Simulation summary

Formula & Functional & Depth of absorption at 30.4 nm by TDDFT [nm] & Depth of absorption at 58.4 nm by TDDFT [nm] & Reflectance at 30.4 nm by TDDFT [%] & Reflectance at 58.4 nm by TDDFT [%] \\
\hline
tephroite (Mn$_{2}$SiO$_{4}$) & r²SCAN & 18.5 & 7.4 & 0.86 & 12.3 \\